Simulation summary

Formula; Space group; Theory; Calculated least direct gap [eV]; Density [g/cm³]; Energy above competing phases [meV/atom]
elpasolite Rb2NaYF6; Fm-3m; hybrid DFT (HSE06); 8.70; 3.72; -3